1. LiBi4S7 in Cm: r2SCAN+rVV10 net magnetic moment μ 0.00 Bohr magnetons per atom